MgZnSeTe (I212121) (at 8 GPa) was studied in DFT-HSE06, where its lowest zone-centre optic mode frequency (negative when imaginary) equals 43.59 cm-1.

triclinic AgBi$_{3}$S$_{6}$ (P-1, no. 2) (+1.6% uniaxial strain parallel to [010]) was studied in DFT-HSE06, where its calculated energy band gap equals 0.00 eV.

rhombohedral CdAl$_{4}$P$_{4}$Te (R3m, no. 160) ([11-20] axis strained by +2%, remaining dimensions unchanged) was studied in DFT-PBEsol, where its strain energy per atom equals 3.522 meV atom⁻¹ and its σ (uniaxial, tension positive) equals 2.462 GPa.

NiPtAl2 (Fm-3m) (on the lattice of NiCuAl2) was studied in DFT-PBEsol, where its density of states N(E) averaged over approximately E$_{F}$ ± 0.2 eV equals 0.365 states/eV per atom, its average Fermi velocity equals 8.211 10⁵ m/s, its highest spin moment of any atom equals 0.000 μB, its directionally averaged bare plasma frequency equals 7.580 eV and its mean ρ$_{0}$ × λ over crystal directions equals 7.532 10⁻¹⁶ Ω m².

orthorhombic AgCNTe (Pnnm, no. 58) was studied in DFT-PBEsol, where its mean atomic volume equals 25.1 A^3/atom.

Within HISS, tetragonal ZrSe (P4/nmm, no. 129) is found to have a mean atomic volume of 20.4 A^3/atom.

Within HSE12, cubic Ag$_{3}$SbO$_{4}$ (P-43n, no. 218) (+1% uniaxial strain parallel to [110]) (remark: doubtful) is found to have a calculated lowest direct bandgap of 1.315 eV.

monoclinic Sr$_{2}$CAs$_{2}$ClBr (Cm, no. 8) was studied in DFT-HSE06, where its average first-shell bond length around the As site equals 1.749 angstrom.

trigonal Sc$_{2}$AuGa$_{3}$ (P3m1, no. 156) was studied in DFT (LDA) (remark: doubtful: it includes the strain energy of another functional's geometry), where its ΔE$_{f}$ equals -0.74 eV/atom.

CoMoN2 (P63mc) was studied in DFT-PBEsol, where its bulk modulus equals 301 GPa.

Fe2Ga2S5 (P-3m1) (+2.4% uniaxial strain along [11-20], other dimensions held) was studied in PBEsol+SOC (remark: not the ground state), where its magnetic moment per atom equals 0.83 μB per atom.

NiAu2Zn (P4/mmm) was studied in DFT-PBEsol, where its density ρ equals 14.96 g/cc, its ⟨d$_{NN}$⟩ equals 2.711 angstrom, its unit-cell parameter a equals 3.917 angstrom, its lattice parameter c equals 3.749 angstrom and its avg. NN distance at the Au site (12 neighbors) equals 2.730 angstrom.

FeSi2 (P4/mmm) was studied in vdW-DF3-opt1 (remark: without LO-TO splitting), where its highest Γ-point phonon frequency equals 547 cm-1.

Within GFN1-xTB (tight binding), zinc blende aluminium arsenide (-2% (111) biaxial strain) is found to have a strain energy per atom of 7.419 meV atom⁻¹ and a mean in-plane normal stress in the tension-positive convention of -2.810 GPa.

In2GaAlAsSb3 (Cm) was studied in DFT-r2SCAN, where its mean atomic volume equals 30.3 A^3/atom.

orthorhombic VIr ([100] axis strained by -1.5%, remaining dimensions unchanged) was studied in DFT-HSE06, where its lowest zone-centre optic mode frequency (negative when imaginary) equals 131.8 cm-1.